First-principles data

Crystal & Space group & System & Theory & ¹¹B nuclear quadrupole coupling eQV_zz/h [MHz] & Asymmetry of the EFG tensor & Voronoi spin population of the atom [electrons] & s contribution to the site's PAW-sphere spin magnetisation [electrons] & p-projected spin magnetization within the atom's PAW sphere [electrons] \\
\hline
h-BN & P63/mmc & Be on B's site next to C on N's site, at the measured lattice, charge +1, spin 1/2, about Cs symmetry, nucleus: B with 3 N at 1.44 to 1.46 Å, 1.46 Å from the atom with the most spin, mean of 2 alike, the lower in isotropic coupling's size of 2 such & HSE06 & 3.74 & 0.12 & 0.004 & -0.002 & -0.002 \\